Computed values

| Formula | System | Method | Remark | Reaction energy to form it from the gases CH₄, H₂O and H₂ [eV] | Change in adsorbate binding energy from the clean surface (positive = weakened, negative = strengthened) [eV] |
|---|---|---|---|---|---|
| CH₂C(O)CHC(CH₂)O on O-precovered Ru(0001) (3.9 O/nm²) | surface cell area 1.02 nm² | r²SCAN+rVV10//rev-vdW-DF2 | the same calculation in rev-vdW-DF2 missed its lab check on clean surfaces | 4.52 | 0.52 |